H at an interstitial site in a-In2O3, model 7 (180 atoms/cell) by r²SCAN + transition-state theory (remark: a learned potential made the glass; the activation energy is too high, to judge by measurements) => activation energy of the defect's diffusivity at charge +1, 100 to 400 °C 1.34 eV, log10 of the diffusion prefactor in cm²/s (charge +1, 100 to 400 °C) -2.0
interstitial H in amorphous Sn-Zn-O with an Sn/Zn atomic ratio of 1/2, model 5 (154 atoms/cell) by r²SCAN + transition-state theory (remark: a learned potential made the glass; the activation energy is too high, to judge by measurements on In-Ga-Zn oxides) => activation energy of the defect's diffusivity at charge +1, 100 to 400 °C 0.97 eV, log10 of the diffusion prefactor in cm²/s (charge +1, 100 to 400 °C) -1.7